Formula  Symmetry  System  Functional  E_surf [J/m²]
ZrCoIn  P-62m  (30-32) surface  r2SCAN meta-GGA  1.7
AcBe2O5Sm(31-1) surface  No. 5  -  r2SCAN meta-GGA  1.2
BGaO4Zn(10-11) surface  No. 146  -  r2SCAN meta-GGA  1.1
AsBiISSbTe3(01-15) surface  No. 160  -  r2SCAN+rVV10  0.4